DFT results

- Hf3ZrN2 (space group Amm2), at 20 GPa: DFT (PBEsol) computed band gap Eg 0.00 eV
- PbZnSe2 (space group No. 156): optB88-vdW computed band gap Eg 0.62 eV